Computed values

r²SCAN+U run on As2Ca2CuO8 (C2/m, monoclinic) finished: crystal density = 3.87 g cm⁻³, energy relative to competing phases = 37 meV per atom
r2SCAN run on calcium pyroantimonate (Ca2Sb2O7) (Imma, orthorhombic) finished: crystal density = 5.17 g cm⁻³, energy relative to competing phases = -81 meV per atom, E_coh = 5.01 eV/atom
r2SCAN run on zircon-type lutetium orthovanadate finished: crystal density = 6.29 g cm⁻³, energy relative to competing phases = -196 meV per atom, E_coh = 6.64 eV/atom [experiment: density 6.266 g/cm³ (zircon-type, single crystal, 296 K, X-ray density, single-crystal X-ray diffraction)]
r²SCAN+rVV10 run on CdHgMg2S4 (I-42m, tetragonal) finished: crystal density = 4.28 g cm⁻³, energy relative to competing phases = 43 meV per atom, E_coh = 3.30 eV/atom
r²SCAN+D4 run on GeSSe (P21/c, monoclinic) finished: crystal density = 3.89 g cm⁻³, energy relative to competing phases = 6 meV per atom [experiment: GeSSe (α): density 4 g/cm³]
r2SCAN run on AlNiTh (P-62m, hexagonal) finished: crystal density = 9.10 g cm⁻³, energy relative to competing phases = -55 meV per atom, E_coh = 5.33 eV/atom, DOS at the Fermi level = 0.37 per eV per atom
r2SCAN run on zinc antimonate (ZnSb2O6) (P42/mnm, tetragonal) finished: crystal density = 6.58 g cm⁻³, energy relative to competing phases = -117 meV per atom, E_coh = 4.19 eV/atom [experiment: density 6.64 g/cm³ (ordonezite)]
r2SCAN run on SrGa2Sb2O7 (R32) finished: crystal density = 4.77 g cm⁻³, energy relative to competing phases = 32 meV per atom, E_coh = 4.72 eV/atom
r2SCAN run on rock-salt terbium antimonide finished: crystal density = 7.77 g cm⁻³, energy relative to competing phases = -298 meV per atom, DOS at the Fermi level = 0.11 per eV per atom
r²SCAN+rVV10 run on Be4SSe3 (P-4m2, tetragonal) finished: crystal density = 3.87 g cm⁻³, energy relative to competing phases = 11 meV per atom, E_coh = 4.35 eV/atom
r²SCAN+U run on AlCrMgO4 spinel (Imma, orthorhombic) finished: crystal density = 4.00 g cm⁻³, energy relative to competing phases = 2 meV per atom
r2SCAN run on C-type aluminum metaphosphate (Cc, monoclinic) finished: crystal density = 2.94 g cm⁻³, energy relative to competing phases = -89 meV per atom, E_coh = 5.57 eV/atom [experiment: density 2.9 g/cm³ (monoclinic, single crystal, direct density measurement)]
r2SCAN run on CoSe4V2 (C2/m, monoclinic) finished: crystal density = 5.99 g cm⁻³, energy relative to competing phases = 19 meV per atom, E_coh = 4.25 eV/atom
r²SCAN+U run on As2Fe2H2O10Zn (P21/c, monoclinic) finished: crystal density = 4.32 g cm⁻³, energy relative to competing phases = -14 meV per atom
r2SCAN run on Cd11In (Amm2, orthorhombic) finished: crystal density = 8.34 g cm⁻³, energy relative to competing phases = 13 meV per atom, E_coh = 1.17 eV/atom, DOS at the Fermi level = 0.26 per eV per atom
HSEsol run on HgIn4Te3 (P2/c, monoclinic) finished: crystal density = 7.55 g cm⁻³, energy relative to competing phases = 69 meV per atom
r2SCAN run on Ga5Ir6Mn (Immm, orthorhombic) finished: crystal density = 15.55 g cm⁻³, energy relative to competing phases = -5 meV per atom, E_coh = 5.49 eV/atom, DOS at the Fermi level = 0.16 per eV per atom
r2SCAN run on lutetium aluminum garnet (LuAG) finished: crystal density = 6.72 g cm⁻³, energy relative to competing phases = -22 meV per atom, E_coh = 6.81 eV/atom [experiment: density 6.69 g/cm³ (garnet)]
r²SCAN+rVV10 run on lead hexaselenohypodiphosphate (Pb2P2Se6) (P21/c, monoclinic) finished: crystal density = 6.06 g cm⁻³, energy relative to competing phases = -112 meV per atom, E_coh = 3.37 eV/atom [experiment: density 6.1 g/cm³ (monoclinic, X-ray)]
r2SCAN run on BeCdSi2As4 (I-4) finished: crystal density = 4.64 g cm⁻³, energy relative to competing phases = 44 meV per atom, E_coh = 3.42 eV/atom
r2SCAN run on Ba3Pd4Tl4 (Immm) finished: crystal density = 9.37 g cm⁻³, energy relative to competing phases = 4 meV per atom, E_coh = 3.35 eV/atom, DOS at the Fermi level = 0.46 per eV per atom
r2SCAN run on Cu2GaInTe4 (I-4, tetragonal) finished: crystal density = 5.92 g cm⁻³, energy relative to competing phases = 4 meV per atom, E_coh = 3.11 eV/atom
r²SCAN+rVV10 run on Al2Ca5Sb6 (Pbam, orthorhombic) finished: crystal density = 4.35 g cm⁻³, energy relative to competing phases = -20 meV per atom, E_coh = 3.66 eV/atom [experiment: density 4.31 g/cm³ (theoretical density from unit cell)]
r2SCAN run on Ga5Ni2Y (Immm, orthorhombic) finished: crystal density = 7.22 g cm⁻³, energy relative to competing phases = 49 meV per atom, E_coh = 3.96 eV/atom, DOS at the Fermi level = 0.28 per eV per atom